First-principles data

[r2SCAN] Ca-Mg-In compound CaMg2In4 (space group I4/mmm, tetragonal): intraband plasma frequency = 6.18 eV, root-mean-square Fermi velocity = 9.27 ×10⁵ m/s, resistivity–mean free path product (ρλ) = 12.7 ×10⁻¹⁶ Ω m², minimum plasma frequency = 6.10 eV, max. plasma freq. = 6.34 eV, ρ0λ along the best axis = 12.1 ×10⁻¹⁶ Ω m²
[r2SCAN+rVV10] actinium palladium scandium telluride AcPdScTe3 (space group P21/m, monoclinic): intraband plasma frequency = 0.56 eV, root-mean-square Fermi velocity = 2.77 ×10⁵ m/s, resistivity–mean free path product (ρλ) = 452 ×10⁻¹⁶ Ω m², minimum plasma frequency = 0.32 eV, max. plasma freq. = 0.73 eV, ρ0λ along the best axis = 279 ×10⁻¹⁶ Ω m²